Calculated properties

Formula	Symmetry	Case	Theory	Remark	Total spin moment m$_{s}$ of the cell [μB]	Maximum local spin moment [μB]
BiO$_{2}$ (bismuth dioxide)	Pnna	N on the O site ($\mathrm{N_{O}}$) (2-fold site), 1 in every 32 substituted	N12	-	1.007	0.749
FeGa$_{3}$ (iron trigallide)	P4$_{2}$/mnm	Bi on the Fe site ($\mathrm{Bi_{Fe}}$), 1 in every 8 substituted	GGA-PBEsol	doubtful: the moment doesn't fit the electron count, so bands are partly filled on this k-mesh	0.630	0.197